bcc iron (Im-3m) was studied in r²SCAN+rVV10, where its bulk modulus B_0 equals 183 GPa. In the lab, it shows a bulk modulus of 168.3 GPa (300 K). Within r²SCAN, a (100) slab of Sc4GaS3 (I4/mmm) is found to have an E_surf of 0.74 J m⁻². Within anisotropic Eliashberg theory in r²SCAN, Y3InN2 (P63/mmc) is found to have an anisotropic Eliashberg Tc with the r2SCAN functional (incl. SOC correction, if any) of 3.6 K. Within r²SCAN+rVV10, SrCuN (Pnma) is found to have a magnetic moment per atom of 0.00 Bohr magnetons per atom. Within r²SCAN, KScSe2 (R-3m) is found to have a rigidity modulus of 29 GPa and a tensile modulus of 71 GPa. TeSe4 (Cc) was studied in HSE, where its valence-band DOS effective mass m_d* from HSE06 equals 2.45 m_e, its valence-band N_v*K* at the HSE06 level equals 4.8, its minimum effective mass of holes over all directions at the HSE06 level equals 0.36 m_e, its largest principal hole effective mass (HSE06) equals 19.9 m_e, its smallest HSE06 direct gap between the top two valence bands near the band edge equals 0.27 eV and its assured p-type complexity factor at the HSE06 level equals 4.8. Within r²SCAN, a (120) slab of AlSiCN (Pca21) is found to have an E_surf of 2.39 J m⁻². Y2Zr2Rh (I4/mmm) was studied in r²SCAN, where its Fermi velocity (RMS average) equals 3.06 10⁵ m/s, its Drude plasma frequency for E ∥ a equals 3.59 eV, its plasma energy along the b direction equals 3.59 eV and its unscreened plasma frequency along c equals 3.24 eV. Within HSE06, with r²SCAN's spin-orbit correction, Ca5NbN5 (Pbcm) is found to have a calculated photodiode band gap of 2.52 eV. Ni3PdSi4 (P21/m) was studied in r²SCAN, where its r2SCAN plasma frequency equals 5.05 eV, its r2SCAN resistivity of a square wire of width 8 nm at room temperature equals 19.3 μΩ cm, its electrical resistivity due to phonon scattering at 77 K, calculated with Ziman's formula and the r2SCAN functional equals 1.86 μΩ cm, its Drude momentum relaxation time at room temperature calculated with r²SCAN equals 13.6 fs, its r2SCAN relative temperature coefficient of the electron-phonon resistivity, d(ln ρ)/dT, at room temperature equals 0.380 % per K and its ratio of the largest to the smallest principal resistivity calculated with r2SCAN equals 1.33. The (11-20) surface of NbMo6 (R-3m) was studied in r²SCAN, where its workfunction equals 4.48 eV. Within r²SCAN, Tl5Hg2Te5 (C2/m) is found to have a calculated bandgap energy of 0.00 eV.